LuPb2TaO6 in R3, rhombohedral
functional: PBE
formation energy: -2.3 eV per atom

Fe4CoMn in Pm
functional: PET-OMat-S (machine-learned potential)
VRH shear modulus G: 82.36 GPa
Young's modulus E in the Hill approximation: 211.2 GPa